The (0001) surface plane of hcp cobalt (17.9 Å thick) was studied in DFT-HSE06 (remark: doubtful: it includes the strain energy of another functional's geometry), where its surface energy equals 0.5 J/m². In experiments on Co (β (HCP), P63/mmc), the mean surface energy is 2.1 J/m².

Within WC, the (11-20) surface plane of rhombohedral Pb4 S4 Sn1 Te1 (space group R3m, no. 160) (4.2 Å thick) (remark: doubtful: it includes the strain energy of another functional's geometry) is found to have a surface energy of 0.2 J/m².

Within DFT-r2SCAN, the (100) surface plane of tetragonal ordered Mg0.5Hg0.25Zn0.25Se (space group I-42m, no. 121) (5.9 Å thick) (remark: doubtful: it includes the strain energy of another functional's geometry) is found to have a surface energy of 0.9 J/m².

Within DFT-PBEsol, the (010) surface plane of monoclinic calcium peroxide (space group C2/c, no. 15) (3.5 Å thick) is found to have a surface energy of 1.0 J/m².

The (110) surface plane of tetragonal Ir4 Nb3 Zn1 (space group P4/mmm, no. 123) (8.1 Å thick) was studied in DFT-PBEsol, where its surface energy equals 2.8 J/m².

Within DFT-PBEsol, the (001) surface plane of orthorhombic Au2 Ba1 Se4 Si1 (space group I222, no. 23) (12.4 Å thick) is found to have a surface energy of 0.3 J/m².

The (100) surface plane of orthorhombic As1 S1 Zr1 (space group Immm, no. 71) (7.2 Å thick) was studied in DFT-PBEsol, where its surface energy equals 1.4 J/m².

The (100) surface plane of tetragonal Ag2 Al2 La1 (space group P4/nmm, no. 129) (13.2 Å thick) was studied in DFT-HSE06 (remark: doubtful: it includes the strain energy of another functional's geometry), where its surface energy equals 1.2 J/m².